Compound; System; Functional; Remark; ω_harm (lowest mode of the band) [cm^-1]; ω_harm (highest mode of the band) [cm^-1]; Harmonic wavenumber for polarization perpendicular to the surface [cm^-1]; Band position (harmonic, electric vector parallel to the surface) [cm^-1]
amorphous SiO2 with 4.1 OH per nm²; "band of the bend of OH bonded to Si (mixed with the Si-O stretch of OH bonded to Si; the 3rd highest in wavenumber of 4 such; 2 modes per cell), 1.5 nm² cell"; r2SCAN+rVV10; "such values missed their lab check in r2SCAN+rVV10; one small patch, and a learned potential made the glass"; 985; 997; 995; 987
H-passivated Si(001)-2×1; "band of the scissor of GeH2 bonded to two Si (2 modes per cell) at the reacting site before the step H* + H* → H2(g) (with one atom from each of two neighbouring top atoms that aren't dimerised (GeH-H and GeH-H); each site atom also has an outer H), 2.4 nm² surface cell"; r2SCAN+rVV10; -; 838; 856; 856; 838